Computed values

crystal	space group	case	theory	remark	result
Ti2AlN	P63/mmc	Sb interstitial	DFT-r2SCAN	not checked against measurements; it pushes an atom of Al off its site	solution energy of Sb relative to bulk Sb 2.20 eV
hydroxylated wurtzite ZnO(10-10) with 3.0 on-top OH, 3.0 μ-OH and 3.0 H2O per square nanometre	-	C atom (in C2H3O2; bonded to 3 H and C) of reacted acetic acid (split into C2H3O2 (on Zn) and H (on O)), θ = 0.75 nm⁻²	PBEsol ΔSCF on r2SCAN+rVV10 geometries	other products may be lower	C 1s BE (vs. E_vac of the adsorbate-free surface, one-point calibration to experiment) 290.07 eV
unpassivated (010) face of β-Ga2O3	-	ordered monolayer of the thiol C6H6S (R-SH → RS* + H*, R = phenyl, H* on a surface anion)	rev-vdW-DF2	this kind of calculation missed its lab check	grafting density giving the lowest per-molecule energy (of 1.46, 2.91 and 4.37) 1.46 molecules/nm²
reaction Si2H6* → 2 SiH3* on Si-terminated PtSi(011) (axes b < a < c) precovered with 5.1 F per nm²	-	cell cross-section 1.58 nm^2	rev-vdW-DF2	this method missed its lab check on clean surfaces' barriers; it may split as it lands; only an estimate, as no saddle converged	transition-state energy relative to the adsorbed reactant 1.96 eV
polar orthorhombic (Pca21) HfO2 with Y on 6.25% of the cation sites and Nb on 6.25% of the cation sites	-	film constrained in plane to the (001) net of the polar phase, biaxially strained by +2%, own lowest-energy orientation, alloy modeled by one Hf28Y2Nb2O64 SQS	r2SCAN+rVV10	not checked against measurements	relative energy (polar Pca2_1 film = 0) -12.3 meV per formula unit
Si(110), with one H on each top Si atom	-	Cl atom (bonded to Si of the surface; one of 2 alike) of reacted Cl2 (split into 2 × Cl (on Si)), coverage 0.80 per nm²	PBEsol ΔSCF on r2SCAN+rVV10 geometries	not checked against measurements; other products may be lower	Cl 2p3/2 binding energy shift relative to Cl bonded to Cl in gas-phase Cl2 -3.99 eV
the reaction Mo(CH3C(O)CC(CH3)O)(acac)* → Mo(acac)* + CH3C(O)CC(CH3)O* on Mo(110) precovered with 11.4 O per nm²	-	1.75 nm² cell, acac: acetylacetonate	optB88-vdW//rev-vdW-DF2	this method puts whole depositions too far uphill; the layer rearranges into a higher form than its reference, and a lower one may exist; an adsorbed state may be short-lived; the layer has a lower arrangement that the search missed	energy change of the surface reaction, each species adsorbed on its own -1.54 eV
a shorted capacitor of wurtzite Al0.67Sc0.33N (0001) on Mo(110) and under Al(111)	-	8 cation planes thick, ordered alloy with zigzag chains of the rarer cation, bcc Mo and fcc Al strained to fit the film, abrupt single-domain model, polarized toward the top interface, at the interface that the polarization points toward	r2SCAN+rVV10	not checked against measurements	d_int (last cation plane of the film to first plane of the electrode) 2.69 Å; rumpling of the electrode's first atomic plane 0.05 Å; areal Bader charge density of the nearer half of the electrode -3.01 e/nm²; average Bader charge of the film's outermost N atoms -2.24 e; max. height of film N above the film's terminating cation layer -0.51 Å
ScAl	Pm-3m	Mo diffusion by exchange with a vacancy, occupying the Al lattice site, associated with a missing Al atom	optB86b-vdW on r2SCAN geometries	not checked against measurements	impurity–vacancy binding energy (positive if attractive) -0.15 eV
homogeneous gas-phase protolytic reaction between Nb(OH)Cl4 and H2O producing Nb(OH)2Cl3 and HCl	-	-	ωB97M-V//ωB97X-D3(BJ)	this method missed its lab check on transition metals' reaction enthalpies	ΔH of reaction at 298 K -9.1 kJ mol⁻¹; Gibbs free energy of reaction at 100 °C and 1 bar -3.9 kJ mol⁻¹; Gibbs free energy of reaction at 200 °C and 1 bar -2.7 kJ mol⁻¹; Gibbs free energy of reaction at 300 °C and 1 bar -1.7 kJ mol⁻¹; Gibbs free energy of reaction at 400 °C and 1 bar -0.8 kJ mol⁻¹
polar orthorhombic (Pca21) ZrO2 with Ga on 12.5% of the cation sites and compensating vacancies on 3.12% of the O sites	-	clamped to the polar phase's (001) plane at 0% biaxial strain, in its own lowest orientation, one quasi-random Zr28Ga4O62 cell	r2SCAN+rVV10	not checked against measurements; the best-oriented polar phase is strongly distorted	calculated band gap Eg (counting any defect levels) 4.27 eV
Hf replacing Si near the interface of (100)-oriented orthorhombic Hf0.5Zr0.5O2 on amorphous SiO2	-	site in the amorphous SiO2 film, 1.0 Å off interface 2, CN = 5 (O)	HISS	one site in one model; a metastable level in HSE06; the same calculation in HSE06 missed its lab check	thermodynamic transition level (+1/0) with respect to the valence band maximum of orthorhombic Hf0.5Zr0.5O2 1.90 eV
amorphous oxide with a metal composition of In:Ga:Zn = 3:1:2	-	O atom (bonded to 1 In, 1 Ga and 2 Zn; 2.90 Å from the defect) at an O vacancy holding one H (charge -1; as H on metal; the missing O was bonded to 1 In and 2 Zn; nearest metals Zn at 1.8 Å, Zn at 2.0 Å, In at 2.1 Å, In at 3.3 Å and Ga at 3.4 Å)	HSE06 on r2SCAN geometries	such values missed their lab check; a learned potential made the glass; it may ionize in a larger cell; metals trap two of the electrons, and in HSE06 such forms are almost never as stable as charge +1	¹⁷O quadrupole coupling C_Q (eQV_zz/h) -2.15 MHz
NH3* → NH2* + H* on Ru(0001) precovered with 2.9 CH2CHCH2/nm²	-	cell cross-section 1.02 nm^2	rev-vdW-DF2	not checked against measurements	energy change of the surface reaction, each species adsorbed on its own -0.52 eV
As-doped ZnO (P63mc, 2.78% of Zn sites substituted, 1.2×10²¹ cm⁻³)	-	periodic array of neutral dopants, undoped r2SCAN lattice, site symmetry m, no SOC	TASK on r2SCAN geometries	the same calculation in HSE06 missed its lab check; another form is close in energy, and other methods may prefer it	calculated dopant-induced band-gap change ΔEg between host-derived band edges 0.160 eV
product complex of the gas-phase abstraction Pt(MeCp)(CH3)3 + F → Pt(MeCp)(CH2)(CH3)2 + HF	-	S = 1/2	PW6B95-D3(BJ)//ωB97X-D3(BJ)	not checked against measurements	enthalpy relative to the separated reactants at 298 K -181.1 kJ mol⁻¹
H_i defect in amorphous In-Ga-Sn oxide, cation ratio In:Ga:Sn = 1:1:1	-	mean of the values at the individual sites	DD-PBE0	a learned potential made the glass; not checked against measurements; some of its traps are shallow in r2SCAN, and may ionise in a larger cell	E_CBM - E(+/−) -0.29 eV; Ec − E(+1/-1), both charge states taken after any downhill hop -0.30 eV
Ta(110) (clean surface)	-	Si atom (in C4H12NSi; bonded to N and 2 C, and to 3 Ta of the surface) of reacted SiMe2(NMe2)2 (split into C4H12NSi (on Ta), C2H5N (on Ta) and H (on Ta)), θ = 0.81 nm⁻²	r2SCAN ΔSCF on r2SCAN+rVV10 geometries	not checked against measurements; other products may be lower	core-level Si 2p3/2 binding-energy shift (relative to Si bonded to 2 N and 2 C in gaseous SiMe2(NMe2)2, after adding the adsorbate-free surface's work function) -0.87 eV; initial-state part of the Si 2p3/2 shift (relative to Si bonded to 2 N and 2 C in gaseous SiMe2(NMe2)2, after adding the adsorbate-free surface's work function) 1.92 eV; final-state (screening) part of the Si 2p3/2 shift (relative to Si bonded to 2 N and 2 C in gaseous SiMe2(NMe2)2, after adding the adsorbate-free surface's work function) -2.79 eV
CdF2(111) slab	-	top Cd atom (originally bonded to 7 F) carrying 1 C2H5 (the surface has 1 F fewer), 1.50 nm^2 surface supercell	r2SCAN+rVV10	a state may be metastable	q_Bader(Cd) 1.22 e; total ligand charge by Bader partitioning -0.36 e; Cd atom outward displacement 0.18 Å; d_min(Cd–surface) 2.28 Å; remaining back-bond count of the Cd atom to the surface 6
hydroxylated bixbyite In2O3(111), with 3.4 bridging OH per nm²	-	surface In atom (bonded to 5 O, and to O of the adsorbate; 1.2 Å below the adsorbate-free surface's top heavy atom; In-O 2.10 to 2.34 Å, In-adsorbate O 2.33 Å) beside intact adsorbed HCOOH, coverage 0.56 per nm²	PBEsol ΔSCF on r2SCAN+rVV10 geometries	at best metastable, as a reacted form is lower	indium 3d5/2 core-electron binding energy shift (ΔCEBE) from the same level in the substrate 0.16 eV
unsupported w-AlN(0001) film (P6_3mc, 6 cation layers)	-	2×2 slab model with a 33 Å² cross section, F⁻/H⁺ added to the positive/negative side, 3 per side	LDA on r2SCAN+rVV10 geometries	not checked against measurements; the bare film is only metastable	E(products) − E(reactants) per pair of charges put on the faces when the bare slab takes up HF -5.265 eV
RhAl	Pm-3m	Zn diffusion by exchange with a vacancy, occupying the Rh lattice site, associated with a missing Rh atom	DFT-r2SCAN	not checked against measurements; an upper bound; activation energies built on it missed their lab check	3D migration barrier 3.61 eV; highest transition-state energy among the impurity hops, referenced to the ground-state impurity–vacancy complex 1.29 eV
bilayer of WSSe (S-W-Se from the bottom) on WSSe (Se-W-S from the bottom) sliding from AbA BcB to AbA CaC stacking	-	out-of-plane pressure of 4 GPa, stacking labeled bottom to top, anions in uppercase	rev-vdW-DF2	not checked against measurements	a (constrained to the monolayer lattice constant aML) 3.234 Å; change in electrostatic potential difference across the slab (vacuum above minus vacuum below) 254.7 mV; switchable vertical polarization in 2D (half the absolute difference in areal dipole density between the two states) 1.128 pC/m; 2D elastic stiffness c11 (single layer) 137.3 N/m; 2D elastic stiffness c12 (single layer) 26.4 N/m
amorphous oxide with a metal composition of In:Ga:Zn = 1:3:6	-	O atom (neighbours Ga at 1.83 Å (which has 4 O), Zn at 1.93 Å (4 O), Zn at 1.93 Å (4 O)), defect-free quenched configuration #7	DFT-r2SCAN	not checked against measurements; a learned potential made the glass	initial-state O 1s binding energy relative to the average for oxygen in the defect-free film -0.10 eV
3C-SiC	-	Er substitutional on C, charge state +3, Er relaxed off-center, resembling an interstitial–vacancy pair	r2SCAN + T-matrix	not checked against measurements; the defect's scattering is probably a little low; a charged defect's resonance can depend on the cell's size	frequency of the lowest phonon-scattering resonance, sharp or broad, determined from scattering phase shifts 2.3 THz
diffusion of the pair of substitutional Ti and a vacancy on Si sites along the Σ11 (113)[1-10] symmetric tilt grain boundary in fluorite CoSi2	-	-	DFT-r2SCAN	not checked against measurements; a lower path may exist	ΔEm ([1-10]) 3.09 eV; ΔEm ([33-2]) 3.48 eV; minimum migration barrier over directions, relative to the bulk value 0.96 eV; migration barrier in the easiest direction minus the bulk's, plus the segregation energy -2.00 eV
N-substituted o-Hf0.5Zr0.5O2 (Pca2₁, polar) with N on 3.12% of anion sites and compensating vacancies on 1.56% of O sites	-	film constrained in plane to the (001) net of the polar phase, biaxially strained by -2%, own lowest-energy orientation, alloy modeled by one Hf16Zr16O61N2 SQS	r2SCAN+rVV10	-	crystal volume per cation-sublattice site 33.48 Å^3; mean in-plane stress (tensile positive) -1.4 GPa
the aqueous cleavage of the Si-O bond of Si(OSiH3)(OH)F-OSiH3 (a cluster model of SiO2) by HF with HCl	-	3 further explicit waters, etchant at 1 mol/L, its parts already together, associative path	LC-ωPBE-D3(BJ)/SMD//B3LYP-D4	this method missed its lab check	relative Gibbs energy of the pre-reactive complex (25 °C, separated reactants as zero) 20.3 kJ mol⁻¹; Gibbs free energy of the first transition state (Si-F bond formation and H transfer) relative to the separated reactants at 25 °C 56.4 kJ mol⁻¹; Gibbs free energy at 25 °C of adduct intermediate Int1 referenced to the infinitely separated reactants 47.1 kJ mol⁻¹; Gibbs free energy of the second intermediate (adduct) relative to the separated reactants at 25 °C 35.7 kJ mol⁻¹; ΔG(separated reactants → Si-O cleavage TS3) at 25 °C 46.2 kJ mol⁻¹; ΔG(separated reactants → product complex) at 25 °C 17.3 kJ mol⁻¹
amorphous SiO2 with 4.1 OH/nm²	-	band of the O-H stretch of hydrogen-bonded OH bonded to Si (mixed with the O-H stretch of weakly hydrogen-bonded OH bonded to Si; the higher in wavenumber of 2 such; one mode per cell) at the reacting site before the step O-H* + O-Si(nPr)Cl2* → (O)2Si(nPr)Cl* + HCl (earlier: Si(nPr)Cl3 binds at O-H and loses Cl as HCl), supercell cross-section 1.5 nm²	r2SCAN+rVV10	not checked against measurements; one small patch, and a learned potential made the glass	infrared band strength per cell for out-of-plane polarisation 96 km/mol
α-Al2O3	R-3c	F on O's site next to Ga on Al's site, charge 0, spin 1/2, about C1 symmetry, nucleus: Al with 6 O at 1.82 to 1.99 Å, 3.62 Å from the atom with the most spin	PBEsol on HSE06 geometries	this charge is never the stable one	²⁷Al CQ -3.70 MHz; atomic spin population (Voronoi partitioning) 0.004 electrons
monoclinic HfO2	P21/c	Ba-Ti pair (Ba_Hf–Ti_Hf), q = -1, S = 1/2, approximately C1 symmetry	r2SCAN on HSE06 geometries	this charge is never the stable one	combined contribution of all barium atoms to the net spin magnetisation 0.01 electrons; combined contribution of all hafnium atoms to the net spin magnetisation -0.02 electrons; combined contribution of all oxygen atoms to the net spin magnetisation 1.01 electrons; combined contribution of all titanium atoms to the net spin magnetisation 0.00 electrons
amorphous In-Ga-Zn oxide (In:Ga:Zn = 1:2:1)	-	O atom (bonded to 2 Ga and 1 Zn; 3.38 Å from the defect) at interstitial H (charge -1; as H on metal; nearest metals Ga at 1.7 Å, In at 2.1 Å, Zn at 3.5 Å, Ga at 3.6 Å and Ga at 3.8 Å)	LAK on r2SCAN geometries	such values missed their lab check; a learned potential made the glass; usually not the lowest form at this charge; includes a lasting rearrangement of the glass	¹⁷O quadrupole coupling C_Q (eQV_zz/h) 5.70 MHz